DFT results

| crystal | space group | system | theory | remark | result | experiment |
|---|---|---|---|---|---|---|
| LaTlS2 | R-3m | - | DFT-r2SCAN | - | formation energy -1.76 eV per atom | - |
| cesium lanthanum tin oxide (CsLaSn2O6) | P4/mmm | - | rSCAN | - | electron effective mass 0.21 electron masses | - |
| intermetallic U2Ni2In | P4/mbm | - | DFT-r2SCAN | - | magnetic moment 0.78 μB per atom | - |
| scandium yttrium gallium nitride (Sc3YGaN5) | Imm2 | - | rSCAN | doubtful: it includes the strain energy of another functional's geometry | formation energy -1.70 eV per atom | - |
| A-type Nd2O3 | - | - | DFT-r2SCAN | doubtful: the cell isn't fully relaxed | calculated band gap 0.00 eV | band gap 4.4 eV |
| intermetallic Sc4RhCu2Ga | R-3m | - | DFT-PBEsol | - | calculated band gap 0.00 eV | - |
| barium gallium telluride (BaGa2Te4) | Cccm | on the lattice of SrGa2Te4 | DFT-PBEsol | doubtful: the gap is so narrow that the bands may be inverted | hole mass (harmonic mean over directions) 0.278 m_e | - |
| Cu2AlYO2Se2 | P4mm | - | MACE-MPA-0 (machine-learned potential) | - | volume 16.4 Å³ per atom | - |